First-principles data

| crystal | symmetry | system | experiment | theory | calculated band gap [eV] |
|---|---|---|---|---|---|
| hexagonal zinc sulphide | - | +1.6% [0001] uniaxial strain | unstrained ZnS (2H, P63mc): band gap 3.91 eV (2 K, gap at Gamma) | LDA | 2.3 |
| zinc-blende HgSe | F-43m | - | band gap 0.0 eV (zero-gap material) | AM05 | 0.0 |